Simulation summary

1. TaN (tantalum(III) nitride) (P-62m), interstitial P (P_i) diffusion, stable site: P on an N site with the N kicked out, topmost saddle for [001] hopping, P surrounded by 5 Ta and 5 N, host N pushed off-site: r²SCAN energy quantum of the softest of the three localised phosphorus vibrations with the host held fixed 56 meV, P vibrational energy ħω (middle of three modes, frozen host lattice) 61 meV, highest P vibrational frequency ħω in the rigid-lattice approximation 63 meV